Calculated properties

With r2SCAN, we obtain for a neutral Va_B center (9-fold site) in Mn5B3 (Fmmm) (32-atom cell, Mn-rich) a formation energy of 1.49 eV.

Calculations on a neutral Ga_La center in Ga3InNi4La2 (P-4m2) (30-atom cell, from the pure elements) with r2SCAN yield a formation energy of 3.12 eV.

Calculations on a neutral Va_Lu center in Ir3LuB2 (P6/mmm) (36-atom cell, from the pure elements) with r2SCAN+SOC (remark: doubtful: it includes the strain energy of another functional's geometry) yield a formation energy of 3.91 eV.

Calculations on a neutral Sc_Ir center in In3Ir2Sc3 (P-62m) (24-atom cell, from the pure elements) with SCAN (remark: doubtful: it includes the strain energy of another functional's geometry) yield a formation energy of 1.92 eV.

With AM05, we obtain for a neutral Sb_Rh center in RhVSb (F-43m) (24-atom cell, from the pure elements) (remark: doubtful: it includes the strain energy of another functional's geometry) a formation energy of 4.58 eV.

With r2SCAN+D3(BJ), we obtain for a neutral Se_Te center (site 1 of 2) in Bi3La8Te4Se (R-3m) (32-atom cell, from the pure elements) a formation energy of -0.39 eV.

Calculations on a neutral Va_Cu center in SnCuRhTi (F-43m) (32-atom cell, from the pure elements) with vdW-DF-C09 (remark: doubtful: it includes the strain energy of another functional's geometry) yield a formation energy of -0.10 eV.

With r2SCAN, we obtain for a neutral P_N center (next to 3 Al and 1 Ga) in Al6GaN3P4 (R3m) (42-atom cell, from the pure elements) a formation energy of -0.22 eV.

Calculations on a neutral Ge_i center in Mg4BaGe3 (P4/mmm) (32-atom cell, from the pure elements) with r2SCAN+SOC (remark: doubtful: it includes the strain energy of another functional's geometry) yield a formation energy of 1.47 eV.

Calculations on a neutral Ga-on-As antisite (next to 2 Ga and 2 In) in InGa2AlAs4 (Amm2) (64-atom cell, from the pure elements) with HSE06 (remark: doubtful: it includes the strain energy of another functional's geometry) yield a formation energy of 2.36 eV.

With HSE06, we obtain for a neutral Pt_Ni center in NiPtCoSi3 (R3m) (24-atom cell, from the pure elements) (remark: doubtful: it includes the strain energy of another functional's geometry) a formation energy of -0.27 eV.

Calculations on a neutral Zn interstitial in CdHg4ZnS6 (Cm) (36-atom cell, from the pure elements) with HSE06 (remark: doubtful: it includes the strain energy of another functional's geometry) yield a formation energy of 2.62 eV.